{"formula": "tetragonal Mo3Re intermetallic", "sg": "P4/mmm", "xc": "rSCAN", "calculated E_gap [eV]": 0.0, "lab value": "Mo3Re (phase not stated): band gap 0 eV (a metal, no gap)"}
{"formula": "tetragonal RbBiRu2O6 (rubidium bismuth ruthenium oxide)", "sg": "P4/mmm", "xc": "r2SCAN+rVV10", "calculated E_gap [eV]": 0.0}
{"formula": "monoclinic ordered Ge0.5Si0.5O2", "sg": "Cc", "xc": "DFT-PBE", "calculated E_gap [eV]": 4.2}
{"formula": "InCu7O4", "sg": "C2/m", "xc": "DFT-r2SCAN", "calculated E_gap [eV]": 0.5}